First-principles data

Ge7C in Amm2, +1.6% biaxial strain in the (001) plane by DFT (LDA) -> density of states N(E) averaged over approximately EF ± 0.2 eV 0.107 states/eV per atom, strain energy Es 4.619 meV atom⁻¹, mean in-plane stress σ∥ (positive = tensile) 2.319 GPa
Ba₂Sb in Fm3̄m, no. 225, constrained to the Ba₂As lattice by DFT-r2SCAN -> density of states N(E) averaged over approximately EF ± 0.2 eV 0.642 states/eV per atom, mean Fermi velocity ⟨vF⟩ 3.813 10⁵ m/s, polarization-averaged intraband plasma energy 2.587 eV, direction-averaged ρλ 32.02 10⁻¹⁶ Ω m²
GaAgRhCa₂ in Imm2, no. 44 by GAM -> density of states N(E) averaged over approximately EF ± 0.2 eV 0.570 states/eV per atom
BiTiSe₂ in P6̄m2, no. 187 by AM05+SOC (remark: doubtful) -> density of states N(E) averaged over approximately EF ± 0.2 eV 0.662 states/eV per atom
CdIrCa₂C in P4/mmm, no. 123 by HSEsol -> density of states N(E) averaged over approximately EF ± 0.2 eV 0.315 states/eV per atom
MnP-type WP in Pnma by DFT (LDA) -> density of states N(E) averaged over approximately EF ± 0.2 eV 0.421 states/eV per atom
ordered Sn₀.₂₅Si₀.₂₅Ge₀.₅ in P3m1, no. 156, +3% biaxial strain in (0001), no Poisson relaxation by HLE17 (remark: doubtful: the k-mesh, or the interpolation on it, may be too coarse) -> density of states N(E) averaged over approximately EF ± 0.2 eV 0.051 states/eV per atom
CuPtRuTi in Pmmm, no. 47 by DFT-HSE06 -> density of states N(E) averaged over approximately EF ± 0.2 eV 0.612 states/eV per atom, mean Fermi velocity ⟨vF⟩ 3.671 10⁵ m/s